DFT results

Task: estimate the RPBE result for scandium volume diffusion in crystalline fcc rhodium (remark: the same calculation in r2SCAN missed its lab check).
Answer: energy of the substitutional Sc above the most stable state of Sc there 0.00 eV and energy of the pair of substitutional Sc and a vacancy on Rh sites above the most stable state of Sc there 1.58 eV

Task: estimate the RPBE result for scandium diffusion along the (10-11)[1-210] symmetric tilt grain boundary in hexagonal close-packed ruthenium (remark: the same calculation in r2SCAN missed its lab check).
Answer: energy of the substitutional Sc above the most stable state of Sc there 0.00 eV and energy of the pair of substitutional Sc and a vacancy on Ru sites above the most stable state of Sc there 1.47 eV